{"formula": "tetragonal SrTiO3", "case": "-2.4% (001) biaxial strain", "xc": "PBE", "remark": "doubtful", "hole mass (harmonic mean over directions) [m_e]": 3.248}
{"formula": "Cd4Bi6ICl", "sg": "C2", "xc": "GLLB-SC", "hole mass (harmonic mean over directions) [m_e]": 0.262}
{"formula": "Na2TeO3", "sg": "Pma2", "case": "under uniaxial strain of +0.75% in the [100] direction", "xc": "PBE", "hole mass (harmonic mean over directions) [m_e]": 1.786}
{"formula": "WTeMo2O12", "sg": "Cm", "case": "under biaxial strain of -1.5% in the (001) plane, other dimensions fixed", "xc": "PBEsol", "remark": "doubtful", "hole mass (harmonic mean over directions) [m_e]": 1.540, "energy relative to the unstrained cell [meV/atom]": 9.676}
{"formula": "ScZnAlO4", "sg": "R3m", "case": "+0.75% (0001) biaxial strain", "xc": "LDA", "remark": "doubtful", "hole mass (harmonic mean over directions) [m_e]": 1.671}
{"formula": "PbSrTi2O6", "sg": "P4/mmm", "case": "lattice fixed to that of PbCaTi2O6", "xc": "r2SCAN", "hole mass (harmonic mean over directions) [m_e]": 0.501}
{"formula": "Zn2GaAl3O8", "sg": "Cm", "xc": "LDA", "remark": "doubtful", "hole mass (harmonic mean over directions) [m_e]": 1.504}
{"formula": "Ag2CO3", "sg": "P63/mmc", "xc": "PBE", "remark": "doubtful", "hole mass (harmonic mean over directions) [m_e]": 1.550}